Computed values

the reaction CH3Cl* → CH3* + Cl* on Al/Rh-terminated RhAl(110); rev-vdW-DF2 (remark: not checked against measurements); reaction energy (each species adsorbed separately) -1.11 eV
(Ca, Hf) co-doped layered hexagonal GaN with 12.5% Ca and 12.5% Hf on the cation sites, layers held flat, zero stress, one Ga36Ca6Hf6N48 special quasirandom structure (SQS); r2SCAN+rVV10; mean Bader charge of Ga 1.66 e; mean Bader charge of Hf 2.37 e; mean Bader charge of Ca 1.43 e; mean Bader charge of N -1.72 e